First-principles data

Within PBEsol, the (001) surface of BaCuBSe3 [C2/m] (21.2 Å film) is found to have an electron affinity (EA) of 3.72 eV.

monoclinic SeTa<sub>3</sub>Te<sub>5</sub> [Cm, #8] was studied in HSE06+D3(BJ), where its theoretical bandgap energy equals 0.00 eV.